At the transition-state theory on r2SCAN+rVV10 level, Cu/Ir(111) (single adatom, 1.5% biaxial tensile strain) (remark: not checked against measurements; the program warned about an electronic state) shows a rate constant k_hop(25 °C) per path, easiest direction of 3.3e+09 s⁻¹, a rate constant k_hop(100 °C) per path, easiest direction of 1.2e+10 s⁻¹ and a rate constant k_hop(250 °C) per path, easiest direction of 5.5e+10 s⁻¹. At the transition-state theory on RPBE with r2SCAN+rVV10's prefactor level, a lone Ir ad-atom on Mo(110) (remark: the same calculation in r2SCAN+rVV10 missed its lab check on barriers) shows a rate constant k_hop(25 °C) per path, easiest direction of 0.65 s⁻¹, a rate constant k_hop(100 °C) per path, easiest direction of 190 s⁻¹, a rate constant k_hop(250 °C) per path, easiest direction of 120000 s⁻¹ and a rate constant k_hop(400 °C) per path, easiest direction of 4.5e+06 s⁻¹. At the transition-state theory on RPBE with PBEsol's prefactor level, an isolated Ru adatom on Ru(0001) with 0.25 ML of Ge substituted into the surface layer (remark: not checked against measurements; the added element's arrangement is assumed) shows a rate constant k_hop(25 °C) per path, easiest direction of 13000 s⁻¹, a rate constant k_hop(100 °C) per path, easiest direction of 650000 s⁻¹, a rate constant k_hop(250 °C) per path, easiest direction of 5.8e+07 s⁻¹ and a rate constant k_hop(400 °C) per path, easiest direction of 7e+08 s⁻¹. At the transition-state theory on r2SCAN+rVV10 with RPBE's prefactor level, a single Ru adatom on Co(0001) with Si in a quarter of its top layer (remark: not checked against measurements; the added element's arrangement is assumed) shows a rate constant k_hop(25 °C) per path, easiest direction of 2.2e+09 s⁻¹, a rate constant k_hop(100 °C) per path, easiest direction of 9.7e+09 s⁻¹, a rate constant k_hop(250 °C) per path, easiest direction of 5.2e+10 s⁻¹ and a rate constant k_hop(400 °C) per path, easiest direction of 1.3e+11 s⁻¹. At the transition-state theory on PBEsol level, a single Rh adatom on diamond(111), with one H on each top C atom (remark: the same calculation in r2SCAN+rVV10 missed its lab check on barriers; it has partly or wholly broken a bond of the surface; the prefactor is assumed, and may be tenfold off) shows a rate constant k_hop(25 °C) per path, easiest direction of 2.6e-06 s⁻¹, a rate constant k_hop(100 °C) per path, easiest direction of 0.016 s⁻¹, a rate constant k_hop(250 °C) per path, easiest direction of 370 s⁻¹ and a rate constant k_hop(400 °C) per path, easiest direction of 100000 s⁻¹. At the transition-state theory on PBEsol with r2SCAN+rVV10's prefactor level, a lone Ru ad-atom on Ag(110) (remark: the same calculation in r2SCAN+rVV10 missed its lab check on barriers; the adatom is metastable, as it's lower once it enters or rearranges the surface) shows a rate constant k_hop(25 °C) per path, easiest direction of 26000 s⁻¹, a rate constant k_hop(100 °C) per path, easiest direction of 1e+06 s⁻¹, a rate constant k_hop(250 °C) per path, easiest direction of 6.9e+07 s⁻¹ and a rate constant k_hop(400 °C) per path, easiest direction of 7.1e+08 s⁻¹. According to transition-state theory on PBEsol with r2SCAN+rVV10's prefactor, an isolated Mo adatom on Ta(110) with 25% Ir in the top layer (remark: not checked against measurements; the added element's arrangement is assumed) has a rate constant k_hop(25 °C) per path, easiest direction of 3e-14 s⁻¹, a rate constant k_hop(100 °C) per path, easiest direction of 5.9e-09 s⁻¹, a rate constant k_hop(250 °C) per path, easiest direction of 0.0065 s⁻¹ and a rate constant k_hop(400 °C) per path, easiest direction of 15 s⁻¹. According to transition-state theory on rev-vdW-DF2 with r2SCAN+rVV10's prefactor, an isolated Cu adatom on clean m-HfO2(-111) (remark: the same calculation in r2SCAN+rVV10 missed its lab check on barriers) has a rate constant k_hop(25 °C) per path, easiest direction of 1900 s⁻¹, a rate constant k_hop(100 °C) per path, easiest direction of 150000 s⁻¹, a rate constant k_hop(250 °C) per path, easiest direction of 2.3e+07 s⁻¹ and a rate constant k_hop(400 °C) per path, easiest direction of 3.8e+08 s⁻¹.